{"compound": "reaction Ni(acac)2* → Ni(acac)* + acac* on Al/Ni-terminated NiAl(110) precovered with 1.8 CH3CH(CH2)CH3 per nm²", "system": "1.64 nm² cell, acac: acetylacetonate", "method": "rev-vdW-DF2", "remark": "this method missed its lab check on clean surfaces' barriers; the barrier may be far too high, as the top wasn't joined to the reactant; no saddle, as the path falls straight to the products", "top of the proposed energy profile, referenced to the adsorbed reactant [eV]": 0.41, "apparent activation energy along the proposed path, relative to the reactant in the gas phase [eV]": -1.53}
{"compound": "I transfer to the surface (MoI₄* → MoI₃* + I*) on the Si-terminated (112) slab of tetragonal MoSi₂ with a preadsorbed Cl layer of 8.1 atoms nm⁻²", "system": "lateral cell area: 1.24 nm²", "method": "RPBE//rev-vdW-DF2", "remark": "the surface itself rearranges; it may split as it lands; the layer has a lower arrangement that the search missed; the layer rearranges into a higher form than its reference, and a lower one may exist; may include a further rebuilding of the surface; no saddle, and the path may rise further; the reactant is unbound in this method, so this means little", "top of the proposed energy profile, referenced to the adsorbed reactant [eV]": 3.07}
{"compound": "decomposition of adsorbed SiClN(C(CH₃)(NCH(CH₃)₂))(CH(CH₃)₂) to adsorbed SiN(C(CH₃)(NCH(CH₃)₂))(CH(CH₃)₂) and an adsorbed chlorine atom on the Co/Si-terminated (110) surface of CoSi₂", "method": "r2SCAN+rVV10//rev-vdW-DF2", "remark": "the same calculation in rev-vdW-DF2 missed its lab check; an earlier saddle may be higher; no saddle was found on the path", "top of the proposed energy profile, referenced to the adsorbed reactant [eV]": 0.58}
{"compound": "BH₃* → BH₂* + H* on Ir(111) with 2.5 Me-amd per nm²", "system": "1.61 nm² cell, Me-amd: N,N'-dimethylacetamidinate", "method": "r2SCAN+rVV10//rev-vdW-DF2", "remark": "the same calculation in rev-vdW-DF2 missed its lab check on clean surfaces' barriers; no saddle was found on the path; further bonds break past the saddle", "top of the proposed energy profile, referenced to the adsorbed reactant [eV]": 0.00, "energy at the proposed path's maximum minus that of the non-interacting adsorbed products [eV]": 0.04}
{"compound": "the reaction cyclo[C(CH3)(SiI)CHCHCHCH]* → cyclo[C(CH3)(Si)CHCHCHCH]* + I* on Si-terminated HfSi(210) (axes b < c < a)", "method": "r2SCAN+rVV10//rev-vdW-DF2", "remark": "the same calculation in rev-vdW-DF2 missed its lab check; no saddle, as the path falls straight to the products", "top of the proposed energy profile, referenced to the adsorbed reactant [eV]": 0.26}
{"compound": "dissociation of adsorbed MoCl₅ into adsorbed MoCl₄ and Cl on Cl-precovered Mo(321) (7.2 Cl atoms per nm²)", "system": "lateral cell area: 1.11 nm²", "method": "rev-vdW-DF2", "remark": "this method missed its lab check on clean surfaces' barriers; the layer rearranges into a higher form than its reference, and a lower one may exist; the barrier may be too high, as the path starts above the reactants' lowest state; no saddle was found on the path", "top of the proposed energy profile, referenced to the adsorbed reactant [eV]": 0.27}
{"compound": "migration of the cyclic ligand from Ti(cyclo[CCHCHCHCHCH])* onto the Si/Ti-terminated Ti₅Si₃(0001) surface, leaving a bare Ti adatom", "method": "RPBE//rev-vdW-DF2", "remark": "the program warned about an electronic state; no saddle, and the path may rise further", "top of the proposed energy profile, referenced to the adsorbed reactant [eV]": 0.69}